{"formula": "a bilayer of GaSe-type In2SSe (S-In-In-Se from the bottom) in AbbA CaaC stacking", "case": "sites lettered from the bottom, anions in capitals", "xc": "HSE06-D3(BJ) on r2SCAN+rVV10 geometries", "remark": "not checked against measurements; sensitive to the layer spacing, which this method didn't relax", "total energy relative to the AbbA BccB-stacked bilayer [meV per unit cell]": 1.66}